Simulation summary

* the gas-phase dissociative ionization e⁻ + Hf(SiH3)Cl3 → HfCl3⁺ + SiH3 + 2 e⁻: PBE0-D3(BJ)//ωB97X-D3(BJ) (remark: not checked against measurements) thermochemical onset at 0 K 10.36 eV
* silicon, pair made of a substitutional Zn dopant and an interstitial F atom, charge +1, spin 1, about Cs symmetry, nucleus: Si with 4 Si at 2.34 to 2.36 Å, 5.76 Å from the atom with the most spin: r2SCAN on HSE06 geometries (remark: the ground state is unsure; not fully relaxed; sensitive to the k-mesh) spin density integrated over the atom's Voronoi cell 0.013 electrons
* hydrogen-occupied oxygen vacancy (one H) in a-In-Ga-Zn-O, metal atomic ratio In:Ga:Zn = 2:1:3, averaged across sites: DD-PBE0 + transition-state theory with r2SCAN prefactors (remark: a learned potential made the glass; not checked against measurements; in r2SCAN it would probably ionise first at some sites) log10(k/s⁻¹) for the lowest-barrier M–H → hydroxyl conversion at 100 °C, q = +1 -3.7, log10(k/s⁻¹) for the lowest-barrier M–H → hydroxyl conversion at 250 °C, q = +1 1.0, log10(k/s⁻¹) for the lowest-barrier M–H → hydroxyl conversion at 400 °C, q = +1 3.8
* gaseous Ta(NtBu)(OH), name: (tert-butylimido)(hydroxo)tantalum: ωB97X-D3(BJ) Ta–N separation 1.743 angstrom, Ta–O separation 1.881 angstrom, angle between the Ta–N and Ta–O bonds 115 degrees
* gas-phase reaction Zr(CF3)(NMe2)3 → Zr(NMe2)3 + CF3: a collision-limit estimate on ωB97M-V//PBE0-D3(BJ) (remark: not checked against measurements) log10 of an upper bound on the high-pressure rate constant in s⁻¹ at 200 °C -19.2, log10 of an upper bound on the high-pressure rate constant in s⁻¹ at 300 °C -12.5, log10 of an upper bound on the high-pressure rate constant in s⁻¹ at 400 °C -7.8
* amorphous Ta2O5 with 4.7 OH per nm², reaction O-[C4H12NSi]* + MoO2Cl2 → O-MoO2Cl* + [C4H12NSi]Cl at a full inhibitor layer of bis(dimethylamino)dimethylsilane (bound by SiMe2(NMe2)2 + H* → SiC4H12N* + C2H7N; 3.1 per nm²), less one molecule per cell,, 1.27 nm² cell: r2SCAN+rVV10 (remark: not checked against measurements; one patch of a glass that a learned potential made; the slab has a lower form) E_TS relative to the separated reactants 0.88 eV, activation energy E_a referenced to the adsorbed state 1.35 eV, reaction energy to the adsorbed products, relative to the separated reactants -0.19 eV, reaction energy to the fully separated products, referenced to the separated reactants -0.17 eV
* gaseous CF3CH2OCF2CHF2, name: 1,1,2,2-tetrafluoroethyl 2,2,2-trifluoroethyl ether: ωB97M-V//ωB97X-D3(BJ) O 2p contribution to the orbital from which the electron is removed in vertical ionisation 61 %, F 2p contribution to the orbital from which the electron is removed in vertical ionisation 13 %, H 1s contribution to the orbital from which the electron is removed in vertical ionisation 13 %, C 2p contribution to the orbital from which the electron is removed in vertical ionisation 11 %, hole-orbital RMS radius (vertical ionisation) 1.6 angstrom
* amorphous-phase InGaZnO₄, O atom (of those within 4 Å) whose 1s level changes most at an O vacancy (charge +2): r2SCAN with a full core hole (remark: such values missed their lab check; a learned potential made the glass; some sites include a lasting rearrangement of the glass) O K-edge XANES onset energy shift with respect to the same atom in the defect-free host, averaged over the 3 sites where the absorber is bonded to 2 Ga and 2 Zn -0.25 eV, O K-edge XANES onset energy shift with respect to the same atom in the defect-free host, averaged over the 4 sites where the absorber is bonded to 2 In and 1 Ga -0.39 eV, shift of the onset of the O K-edge absorption (relative to the same atom without the defect, mean over the 9 sites where it's bonded to 2 In, 1 Ga and 1 Zn) 0.04 eV, O K-edge XANES onset energy shift with respect to the same atom in the defect-free host, averaged over the 6 sites where the absorber is bonded to 3 In and 1 Ga 0.02 eV, O K-edge XANES onset energy shift with respect to the same atom in the defect-free host, averaged over the 4 sites where the absorber is bonded to 3 In and 1 Zn -0.26 eV, O K-edge XANES onset energy shift with respect to the same atom in the defect-free host, averaged over the 6 sites where the absorber is bonded to 1 In and 2 Ga 0.17 eV
* a-InGaZnO (In:Ga:Zn = 1:3:2), Ga atom (bonded to 4 O; 2.59 Å from the defect) at an O vacancy (charge 0; the missing O was bonded to 1 In, 1 Ga and 1 Zn; nearest metals Zn at 1.7 Å, In at 2.0 Å, Ga at 2.6 Å, Zn at 3.2 Å and Ga at 3.6 Å): r2SCAN (remark: not checked against measurements; a learned potential made the glass; with the core hole its sign may differ) initial-state ΔBE(Ga 1s) vs. the Ga mean in the defect-free film 0.65 eV, Ga 1s binding energy shift without final-state effects, relative to the same atom in the absence of the defect 0.41 eV
* gas-phase dissociation GeMe3F → GeMe2F + CH3: PBE0-D3(BJ)//ωB97X-D3(BJ) (remark: not checked against measurements) bond cleavage energy at 0 K 3.38 eV
* polar Pca2₁ phase of Hf₀.₅Zr₀.₅O₂ with 6.25 cat.% Y and compensating vacancies on 1.56% of O sites, one Hf₁₅Zr₁₅Y₂O₆₃ quasi-random supercell as a single-domain (001) film, equibiaxial strain of -2%, Voigt axes set with 1 on the long axis and 3 on the polarization vector counted from the fluorite structure: r2SCAN+rVV10 electronic (clamped-ion) part of the piezoelectric coefficient e33 0.64 C/m², e33 − e33^(0), with e33^(0) the clamped-ion term -1.55 C/m², clamped-ion elastic stiffness C33 449 GPa
* amorphous SiO2 with 4.1 OH per nm², S atom (in a molecule with no bond to the surface; bonded to H and C; accepting 2 H bonds from O) of intact adsorbed HexSH, coverage 0.69 per nm²: r2SCAN on r2SCAN+rVV10 geometries (remark: one small patch, and a learned potential made the glass; the surface is metastable, as it has a lower form) S Bader charge (ground state) -0.08 e, Q_Bader of S (final state, incl. core-hole charge) -0.08 e, adsorbate Bader electron gain in the core-hole state (overstates charge transfer) 0.13
* Cl at a subsurface interstitial site of Rh(100), Cl in its lowest-energy position at 2.15–4.3 Å depth, 1.7 atoms nm⁻²: rev-vdW-DF2 (remark: a host atom moved far off its site) largest shift in a host atom's position 1.44 angstrom, lattice distortion energy of the host 3.59 eV
* monoclinic P21/c Hf₀.₅Zr₀.₅O₂ with 12.5% cation-site Gd doping and 3.12% of O sites vacant for charge compensation, in-plane lattice fixed to the polar phase's (001) plane at 0% biaxial strain, most stable orientation of this phase, one Hf₁₄Zr₁₄Gd₄O₆₂ special quasirandom structure: HSE06 on r2SCAN+rVV10 geometries (remark: not checked against measurements; 4f levels left out) calculated energy gap (counting any defect levels) 5.21 eV
* elementary step RhH(ads) → Rh(ads) + H(ads) on the Si-terminated (011) surface of MnP-type RhSi (axes b < a < c): rev-vdW-DF2 Rh-H bond length in the transition state (breaking bond) 3.46 angstrom, absolute value of the transition-state imaginary frequency, frozen slab 445 1/cm, net atomic Bader charges summed over the adsorbate in the transition state -1.11 e, zero-point energy contribution to the forward activation barrier -0.03 eV
* monoclinic (P21/c) Hf0.5Zr0.5O2 with Cd on 9.38% of the cation sites and compensating vacancies on 4.69% of the O sites, stress-free, one quasi-random Zr15Hf14Cd3O61 cell: r2SCAN+rVV10 (remark: not checked against measurements) Hill average of the bulk modulus, K_H 195 GPa, arithmetic mean of the Voigt and Reuss shear moduli 83 GPa
* fluorinated β-Ga2O3(010), with 11.6 F per nm², reaction Ga(CH3)2* + F* + Al(CH3)3(g) → Ga(CH3)3* + AlF(CH3)2(g) at a top Ga atom (originally bonded to 3 F and 2 O), 1.37 nm² cell: RPBE//r2SCAN+rVV10 (remark: not checked against measurements; a state may be metastable; the surface is metastable, as it has a lower form) reaction energy of ligand uptake 0.01 eV
* reaction Me-amd* + O* → CH3NC(CH3)NCH2* + OH* on Ni(111), Me-amd: N,N'-dimethylacetamidinate: harmonic transition-state theory on optB88-vdW//rev-vdW-DF2 (remark: the same calculation in rev-vdW-DF2 missed its lab check on barriers) log10(k_f/s⁻¹) at 200 °C, per site at unit coverages 0.5, log10(k_f/s⁻¹) at 300 °C, per site at unit coverages 2.5, log10(k_f/s⁻¹) at 400 °C, per site at unit coverages 3.9, base-10 logarithm of the per-site reverse rate constant in s⁻¹ at 300 °C and unit coverages 2.5
* ferroelectric orthorhombic hafnium oxide, diffusion of interstitial Ni, path: the lowest for long-range travel along one line, charge 0: r2SCAN (remark: it may have changed its form; not checked against measurements) E_m at -2% biaxial (001) in-plane strain 0.987 eV
* beta-silicon nitride, interstitial Mg atom, at the energy minimum of the migration path: HSE06 (remark: not checked against measurements) relaxation volume for q = +2, E_F at the VBM 2.2 Å^3, trace of the relaxation volume tensor for q = +2, E_F at the CBM 6.7 Å^3
* ZnO:Sr (16.7 cat%), layered hexagonal structure with the layers fixed flat, relaxed lattice parameters and positions (zero stress), one Zn₄₀Sr₈O₄₈ SQS, no configurational averaging: r2SCAN+rVV10 V/N_cation 24.90 Å^3, c/a ratio 1.318
* gaseous SnH2(AsH3), name: (arsine)dihydridotin: ωB97M-V without VV10//ωB97X-D3(BJ) electric dipole moment 3.12 D
* aqueous conversion of [VO(C6H7O7)(OH)(H2O)]⁺ (distorted octahedral, singlet, ligand bound by 1 alcohol O and 2 carboxyl O, protonated at carboxyl O ×3) to [VO(C6H6O7)(H2O)2]⁺ (octahedral, singlet, ligand bound by 1 alcohol O and 2 carboxyl O, protonated at carboxyl O ×2), balanced by liquid water; ligand, in any protonation state: citrate: PBE0-D3(BJ)/SMD//B3LYP-D4 with no outer waters (remark: not checked against measurements) ΔG°(25 °C) 7.6 kJ/mol
* Al(CH₃)F₂* → AlF₂* + CH₃* on Al/Ir-terminated IrAl(110): r2SCAN+rVV10//rev-vdW-DF2 (remark: the same calculation in rev-vdW-DF2 missed its lab check; an earlier saddle may be higher; only an estimate, as no saddle converged) activation energy (E_a) relative to the adsorbed reactant state 0.10 eV, saddle-point energy with respect to the gaseous reactant -2.21 eV
* the reaction cyclo[C(C(C)(CH3))CHCHC(C)CHCH]* → cyclo[C(C(C)(CH3))CHCC(C)CHCH]* + H* on Ru(10-11): r2SCAN+rVV10//rev-vdW-DF2 (remark: the same calculation in rev-vdW-DF2 missed its lab check) activation energy (E_a) relative to the adsorbed reactant state 0.70 eV
* cubic SrTiO3 (Pm-3m), interstitial Mg: HSE06 + a hydrogenic model with r2SCAN's band mass (remark: a lower state may be missing; the host's gap is unsure; this method missed its lab check) E(+2/+1) - E_VBM 3.33 eV, E_CBM - E(+2/+1) 0.00 eV, E(+1/0) - E_VBM 3.33 eV, E_CBM - E(+1/0) 0.00 eV
* CH₃* + O* → CH₂* + OH* on Ir(111): RPBE//rev-vdW-DF2 E_a relative to separately adsorbed reactants 1.45 eV
* elementary step *SiCl₃OC(CH₃)(CHC(CH₃)(O)) → *acac + *SiCl₃ over RuSi(110) (CsCl-type, Ru/Si-terminated), acac: acetylacetonate: harmonic transition-state theory on rev-vdW-DF2 (remark: this method missed its lab check on barriers; a lower, chelated state may have been missed; DFT didn't follow the whole path) 200 °C forward rate constant, log10(k/s⁻¹) 5.5, 300 °C forward rate constant, log10(k/s⁻¹) 6.7, 400 °C forward rate constant, log10(k/s⁻¹) 7.6
* zirconium nitride (Fm3̄m), diffusion of interstitial Co: r2SCAN Bader charge on Co in the most stable configuration 0.15 e, Co magnetic moment in the lowest-energy configuration 0.0 μ_B, relaxation volume in the lowest-energy state 14.1 Å^3, d_min(Co-N) in the lowest-energy configuration 2.03 angstrom, d_min(Co-Zr) in the lowest-energy configuration 2.25 angstrom
* Ni₂ZrSn (Fm3̄m), r2SCAN-optimized geometry: r2SCAN + SOC + Boltzmann transport with a constant mean free path (remark: the same calculation in r2SCAN missed its lab check) effective carrier density derived from the magnitude of the averaged Hall coefficient at 295 K 1.90 ×10²² cm⁻³, Hall mobility μ_H at 295 K per nanometer of mean free path 2.39 cm²/Vs
* amorphous InGaO_x (In/Ga = 1/1), 108 O atoms, pristine, quenched model 3: HSE06 on r2SCAN geometries (remark: such values missed their lab check; a learned potential made the glass) mean absolute ¹⁷O quadrupolar coupling constant C_Q over all sites 4.36 MHz, ⟨abs(C_Q)⟩ of ¹⁷O over the 73 sites with 3 metal–O bonds each 5.23 MHz, ⟨abs(C_Q)⟩ of ¹⁷O over the 34 sites with 4 metal–O bonds each 2.58 MHz
* cleavage of adsorbed CCCC into 2 surface-bound C2 fragments on the silicon-terminated (011) surface of IrSi (unit cell with b < a < c): harmonic transition-state theory on r2SCAN+rVV10//rev-vdW-DF2 (remark: the same calculation in rev-vdW-DF2 missed its lab check on barriers) 200 °C forward rate constant, log10(k/s⁻¹) -5.7, 300 °C forward rate constant, log10(k/s⁻¹) -2.5, 400 °C forward rate constant, log10(k/s⁻¹) -0.3, base-10 logarithm of the per-site reverse rate constant in s⁻¹ at 300 °C and unit coverages 2.2